DFT results

Formula & Symmetry & Case & Method & Ionization potential [eV] \\
\hline
HgSe & - & V_Hg^0 defect in a sheet, 32-atom host supercell & PBEsol & 5.30 \\
Ge3Se2Sn2Te3 & R3m & (11-20) face, thickness t = 4.2 Å & HISS & 5.36 \\
RhSbSe4 & - & P substituting for Se (next to 1 Rh and 2 Sb) in a sheet, 1 in 24 & r2SCAN & 5.76 \\
ordered Rb0.5K0.5Cl & Fm-3m & (110) face, thickness t = 8.1 Å & HSE06 & 6.36 \\